Computed values

According to PBEsol (partly with r2SCAN force constants) + T-matrix, Rh on Si's site in 3C-SiC (space group F-43m) (charge +1) (remark: not checked against measurements; the defect's scattering is probably a little low; a charged defect's resonance can depend on the cell's size; from a small supercell, whose images affect the defect strongly) has a lowest phonon scattering resonance frequency (sharp or broad) from phase-shift analysis of 4.4 THz.